At the rev-vdW-DF2//r2SCAN+rVV10 level, acetylacetone (enol) adsorbed on hydroxylated β-Ga2O3(010), with 5.8 terminal OH and 5.8 bridging OH per nm² (non-dissociative adsorption, θ = 0.73 nm⁻²) (remark: not checked against measurements; at best metastable, as a reacted form is lower in r2SCAN+rVV10) shows a binding energy to the surface (negative if bound) of -0.88 eV. At the PBE0-D3(BJ) on r2SCAN+rVV10 geometries level, the reaction Si-H + HBr → Si-Br + H2 of one molecule with one Si-H bond in hydrogenated amorphous silicon nitride (SiN:H) with 20% H (modelled as Si44N62H26) (at one 1.48 Å bond picked as typical, with the attacked Si bonded to 1 H and 3 N, and the leaving H to 1 Si) (remark: the same calculation in r2SCAN+rVV10 missed its lab check on reaction energies; the glass is a bond-switching model) shows an energy change on reaction (starting from the free gas and the empty glass, by-product lost to the gas phase, negative if energetically favoured) of -0.25 eV. According to r2SCAN+rVV10, 3-atom antimony cluster on the (111) surface of silicon, each top Si atom capped by one H (most stable structure located, not reacted with the substrate) (remark: this method missed its lab check; rests on an intact structure that is metastable against reacting with the surface) has a binding energy per atom relative to isolated adatoms (positive = bound) of 1.71 eV, an energy to remove one atom from the cluster as an isolated adatom of 2.38 eV and a binding energy per atom relative to free atoms (positive = bound) of 1.86 eV. At the r2SCAN+rVV10 level, S interstitial inside the layer of free-standing monolayer 2H-WS2 (remark: the same atoms are lower as another defect; such values missed their lab check) shows an ε(2+/+) − E_v of -0.47 eV, an E_c − ε(2+/+) of 2.44 eV, a Fermi-level position of the +2/+1 charge-state transition, with the vacuum level as zero of -6.42 eV, an ε(+/0) − E_v of 0.36 eV, an E_c − ε(+/0) of 1.61 eV and a Fermi-level position of the +1/0 charge-state transition, with the vacuum level as zero of -5.59 eV. At the rev-vdW-DF2 level, [CH3][N]1[Si]2[N]([CH3])[C]12[CH3] adsorbed on Co(0001) shows a shortest Si–Co bond length between adsorbate and surface of 2.19 Å, a longest C–N bond in the adsorbed species of 1.44 Å, an adsorbate N–Si bond length of 1.86 Å, an adsorbate Si–C bond length of 2.33 Å and a C–C bond distance in the adsorbate of 1.49 Å. At the hybrid DFT (HSE06) level, an O interstitial in hexagonal lanthanum oxide (charge +1, spin 1/2, about Ci symmetry, nucleus: O with 4 La at 2.38 to 2.41 Å and 1 O at 2.60 Å, 2.6 Å from the atom with the most spin, mean of 2 alike) (remark: this charge is never the stable one) shows a net p-electron spin within the atom's projector augmented-wave sphere of 0.028 electrons. At the HSE06 on r2SCAN+rVV10 geometries level, a free-standing (-101) film of 8 cation layers cut from monoclinic (P21/c) ZrO2 (at +3% biaxial strain, bare) (remark: not checked against measurements) shows a surface energy (mean of both faces, relative to the equally strained crystal) of 1.20 J m⁻², a relative energy (unstrained monoclinic P21/c bulk taken as zero) of 437.1 meV per cation, an energy of the equally strained parent crystal relative to the unstrained bulk monoclinic (P21/c) phase of 85.8 meV per cation and a size of the vacuum-level shift from one face to the other of 0.00 eV. At the hybrid DFT (HSE06) level, a self-trapped hole center in the peroxide configuration (q = +2) in amorphous In-Ga-Zn oxide (2:3:1 cation ratio) (on atoms within a few Å of an O site at the top of the valence band, originally bonded to Ga at 1.79 Å, In at 2.06 Å, Fermi level at the conduction band minimum, against the perfect film) (remark: a learned potential made the glass; not checked against measurements, and a related check on crystals missed; one site in one model) shows a formation energy of the defect in the +2 charge state of 2.90 eV. According to hybrid DFT (HSE06), fluorine interstitial in low-density a-InGaZnO4 with a density of 4.75 g cm⁻³ (site where it relaxes to a fluoride ion in charge state -1, F coordinated to two Zn atoms at 2.00 and 2.07 Å, E_F at the CBM, relative to ½F2) (remark: a learned potential made the glass; not checked against measurements; one site in one model) has a formation energy of the defect in the -1 charge state of -3.32 eV. At the r2SCAN+rVV10 level, a surface Al atom (bonded to 3 N, and to C of the adsorbate; 0.1 Å above the adsorbate-free surface's top heavy atom) beside reacted AlMe3 (split into C2H6Al (on Al and N) and CH3 (on Al)) on pristine AlN(10-10) (surface coverage 1.08 nm⁻²) (remark: other products may be lower) shows a shortest Al–N bond length of 1.89 Å, a maximum bond distance r_max(Al–N) of 1.93 Å and a surface–adsorbate Al–C bond length of 1.99 Å. At the PBEsol on r2SCAN+rVV10 geometries level, a free-standing (001) film of 6 cation layers cut from polar orthorhombic (Pca21) HfO2 (polar axis c, with 1 × (O replaced by 2 F) on each face per 26 Å² cell, faces named by its polarization as cut) (remark: not checked against measurements; the film left that phase as it relaxed, and what it became depends on the search) shows a surface excess energy per unit area, averaged over the top and bottom surfaces and referenced to the crystal and free HF and H2O at 0 K of 0.056 J m⁻², an E − E_ref (ref.: bulk monoclinic P21/c with isolated HF and H2O at 0 K) of 75.2 meV per cation and a vacuum-level shift on going from the negatively to the positively polarised face of -0.14 eV. At the r2SCAN ΔSCF on r2SCAN+rVV10 geometries level, a C atom (bonded to 3 H and C; one of 3 alike) of intact adsorbed AlEt3 on non-crystalline Si3N4 functionalized with NH2 at 4.3 groups/nm² and NH at 4.3 groups/nm² (surface coverage 0.86 nm⁻²) (remark: not checked against measurements; one small patch, and a learned potential made the glass; the surface is metastable, as it has a lower form) shows a C 1s core-level shift with respect to C bound to 3 H and one C in gas-phase triethylaluminum of -2.21 eV, an initial-state part of the C 1s shift (relative to C bonded to 3 H and C in gaseous AlEt3) of -1.13 eV and a final-state (screening) part of the C 1s shift (relative to C bonded to 3 H and C in gaseous AlEt3) of -1.08 eV. According to HSE06 ΔSCF on r2SCAN+rVV10 geometries, an N atom (bonded to 3 C; one of 2 alike) of intact adsorbed 1,3-dimethylimidazol-2-ylidene on amorphous SiO2 with 4.1 Si-CH3 per nm² (coverage 0.69 per nm²) (remark: its lab check passed, but had no case like this; one small patch, and a learned potential made the glass) has a N 1s core-electron binding energy (CEBE) from the adsorbate-free substrate's vacuum level on a scale anchored to one measured line of 406.59 eV. According to r2SCAN-D4/SMD//B3LYP-D4 with no outer waters, the aqueous conversion of [NbOF3(OH)(H2O)]⁻ (distorted octahedral, singlet) to [NbOF3(OH)]⁻ (square pyramidal, singlet) (H₂O(l) used to balance the equation) (remark: not checked against measurements) has a ΔG° at 25 °C of 8.6 kJ/mol. According to ωB97X-D3(BJ), the bimolecular gas-phase exchange Co(CH2CHCH2)(CO)3 + Al(CH3)2Cl → CoCl(CO)3 + Al(CH2CHCH2)(CH3)2 has a reaction entropy ΔS_r (298 K, 1 bar) of 41.6 J/(mol K) and a ZPE contribution to the enthalpy of reaction of -10.6 kJ/mol. According to r2SCAN+rVV10 with HSE06 band edges, interstitial Mg in 2H-molybdenum diselenide (remark: a charge may not be stable; a lower state may be missing) has an ε(2+/+) − E_v of 1.12 eV and an E_c − ε(2+/+) of 0.28 eV. At the ωB97M-V//ωB97X-D3(BJ) level, gaseous WCl4(NHMe2) (name: tetrachloro(dimethylamine)tungsten) (remark: not checked against measurements) shows an IP_ad of 7.59 eV. At the r2SCAN-D4//ωB97X-D3(BJ) level, the gas-phase dissociative electron attachment e⁻ + SiF2(OEt) → SiF(OEt)⁻ + F (remark: not checked against measurements) shows a thermodynamic threshold energy at 0 K of 4.58 eV. At the DFT (r2SCAN) level, Bi substituting for Cu at the Σ5 (310)[001] symmetric tilt grain boundary in fcc Cu (one Bi atom per 0.20 nm² of boundary, pulled along its normal at 0 K with the lateral lattice held, 40-site bicrystal 3.6 Å across at its narrowest with boundaries 12 Å apart) (remark: not checked against measurements) shows a change in peak tensile stress relative to the pristine grain boundary of -37.5 %. At the TASK on r2SCAN geometries level, Ge-doped InP (F-43m, 3.1×10²⁰ cm⁻³, 1.56% of In sites substituted) (periodically arranged neutral impurities, cell dimensions from r2SCAN+rVV10 for the undoped crystal, no spin-orbit interaction) (remark: not checked against measurements; its carriers are neither clearly free nor bound; the conduction band edge is ill-defined) shows a doping-induced shift of the lowest sublevel of the split conduction band edge (majority spin) of -0.352 eV, a spectral weight of the lowest majority-spin level of the split conduction band minimum of 37 %, a change in energy on doping of the second-lowest component of the split majority-spin conduction band edge of 0.135 eV and a spectral weight of the second-lowest level into which the conduction band edge splits (majority spin) of 61 %. At the LAK on r2SCAN geometries level, an O atom (bonded to 3 In and 1 Zn; to 3 In without the defect; 3.34 Å from the defect) at an O vacancy (charge 0; the missing O was bonded to 4 In; nearest metals In at 1.5 Å, In at 2.1 Å, In at 2.2 Å, In at 2.6 Å and Zn at 3.7 Å) in amorphous multicomponent oxide with In, Ga and Zn cations in a mole ratio of 5:1:6 (remark: such values missed their lab check; a learned potential made the glass; the sign means little, as η is near 1) shows a ¹⁷O quadrupolar coupling constant C_Q of -2.72 MHz. At the LC-ωPBE level, a Ge dangling bond bonded to two Si atoms and one Ge atom near the interface between SiO2 and fully relaxed Si0.5Ge0.5(001) (0.9 Å into the Si0.5Ge0.5 from interface 1, total charge 0, reaction: Ge• + H2O → Ge-OH + H) (remark: one path at one site in one model; the released atom ends up bonded, not free; not checked against measurements) shows an E_IS − E(DB⁰) − E(H2O, gas) of 0.02 eV and a transition-state energy relative to the isolated neutral dangling bond and gas-phase H2O of 1.27 eV. At the rev-vdW-DF2 level, an ordered monolayer of the sulfonic acid C12H26O3S (R-SO3H → RSO3* + ½ H2, R = dodecyl) on clean TiN(100) (packing density 3.74 molecules/nm², 1 per supercell) (remark: this kind of calculation missed its lab check) shows a monolayer thickness d between the uppermost atoms of the uncoated substrate and of the molecules, neglecting H of 12.5 Å. According to r2SCAN+rVV10, wurtzite-type GaN with yttrium substituted on 33.3% of the cation sites ((0001) growth plane, +1% biaxial strain, disorder represented by a single quasi-random Ga32Y16N48 supercell) (remark: not checked against measurements) has a basal-plane static dielectric constant at fixed strain of 11.84 and a static relative permittivity ε_r along c at constant strain of 15.82. At the PBE0-D3(BJ)/SMD//B3LYP-D4 level, the Si–H cleavage reaction of SiH3-H with HF2⁻ in water (3 extra explicit H2O, [etchant] = 1 M, associative pathway) (remark: this method missed its lab check) shows a largest free energy barrier at 25 °C measured from the reactants or any preceding minimum of 70.2 kJ/mol and a log10 k (Eyring, per bond, k in s⁻¹, 25 °C, 1 M etchant) of 0.5. At the r2SCAN on r2SCAN+rVV10 geometries level, a C atom (bonded to 3 H and N; one of 8 alike) of intact adsorbed Sn(NMe2)4 on bare (111)-oriented iridium surface (surface coverage 0.98 nm⁻²) (remark: partly dissociated, with a bond stretched by over 18%; at best metastable, as a reacted form is lower; a charge-transfer final state, so the main line may lie higher) shows an atoms-in-molecules (AIM) charge on C with the core vacancy present and its charge counted of -0.74 e and a Bader electrons gained by the adsorbate upon core-hole creation (overestimates the charge transfer) of 0.66. According to r2SCAN+rVV10, one zinc atom on an unsupported 1H-WS2 monolayer with two neighbouring columns of sulfur removed (remark: this method missed its lab check) has an E_bind at the most favourable binding site, free-atom reference, positive when bound of 1.08 eV, a relative energy of the permeation transition state (reference: isolated atom) of 0.79 eV, an energy at the most stable site relative to bulk Zn of 0.61 eV, a transition-state energy of through-layer migration, bulk zinc as reference of 2.47 eV, a ΔE_min (ref. adatom on pristine sheet) of -0.91 eV and a saddle-point energy for permeation through the sheet, relative to an adatom on the pristine sheet of 0.96 eV. According to r2SCAN+rVV10, the reaction H2 → H* + H* (dissociative adsorption) on clean (0001) surface of the α polymorph of Al2O3 (surface cell area 1.37 nm²) has a net charge of the reacting O atom from Bader analysis of the transition state of -1.58 e and a net charge of the reacting Al atom from Bader analysis of the transition state of 2.55 e. According to B3LYP-D4/C-PCM, the first transition state in the aqueous cleavage of the Si-N bond of Si(OPO(OH)2)(OH)2-NHSiH3 (a cluster model of nitride in phosphoric acid) by acid hydrolysis with H3O⁺ (3 further explicit waters, etchant at 1 mol/L, associative path; at this point: Si-O forms) has a r(Si–N_leaving) of 1.845 Å, an imaginary frequency magnitude of 103 cm-1, a d(Si–O) of the forming bond of 2.316 Å and an angle θ between the incipient bond and the bond to the leaving group (LG) of 180 °. At the r2SCAN-D4//ωB97X-D3(BJ) level, gaseous Mo(OH)2 (name: dihydroxomolybdenum) (remark: not checked against measurements) shows a VIE of 7.99 eV, an IP_ad of 7.02 eV, an EA_vert of 0.43 eV, an EA_adiab of 0.52 eV and a negative-ion vertical detachment energy of 0.60 eV. At the DFT (r2SCAN) level, a Ga atom (bonded to 5 O; 2.45 Å from the defect) at interstitial H (charge +1; as a hydroxyl; nearest metals Ga at 2.4 Å, Ga at 2.4 Å, Ga at 2.7 Å, Ga at 2.8 Å and Ga at 3.0 Å) in a-In-Ga-O (cation ratio In:Ga = 1:2) (remark: not checked against measurements; a learned potential made the glass; includes a lasting rearrangement of the glass; without the cell's charged background, about 0.2 eV higher per unit of positive charge; with the core hole its sign may differ) shows a Ga 1s binding energy shift in the initial-state approximation, relative to the Ga mean in the pristine film of -0.28 eV and a Ga 1s binding energy shift in the initial-state approximation, relative to the same atom without the defect of 0.18 eV. According to DFT (PBEsol), wurtzite-type Al0.75Sc0.25N with lanthanum substituted on 16.7% of the cation sites ((0001) growth plane, +3% biaxial strain, disorder represented by a single quasi-random Al28Sc12La8N48 supercell) (remark: the same calculation in HSE06 missed its lab check) has a calculated electronic band gap (counting any defect levels) of 1.96 eV.